Simulation summary

## α-cristobalite SiO2(101) with 4.9 single silanols per nm², band of the symmetric N-C stretch of CH3 bonded to N (mixed with the rock of CH3 bonded to N; Si-N stretch of N bonded to two C and Si; the higher in wavenumber of 2 such; one mode per cell) at the reacting site after the step O-SiMe3* + SiH(NMe2)3 → O-SiH(NMe2)2* + SiMe3(NMe2) (earlier: SiMe3(NMe2) binds at O-H and loses NMe2 as HNMe2), 1.6 nm² cell
rev-vdW-DF2 results
remark: such values missed their lab check in r2SCAN+rVV10; the product may have lower forms
ω_harm: 990 cm⁻¹